Calculated properties

## ordered Ga0.2Al0.8P0.4As0.6 (#44), (100) surface, 7.9 Å film
HSE06 results
theoretical VBM–CBM gap: 1.9 eV

## FeNi6Ge (P4/mmm), neutral Ge-on-Ni antisite (next to 4 Ge and 8 Ni), 32-atom cell, from the pure elements
r2SCAN results
defect formation energy: 1.1 eV